DFT results

rhombohedral BaPt$_{2}$Ag (space group R$\bar{3}$m) by r²SCAN -> ΔH$_{f}$ -0.5 eV per atom